DFT results

compound & space group & method & volume [Å³/atom] \\
\hline
AgScPuS4 & Imma & r2SCAN & 23.6 \\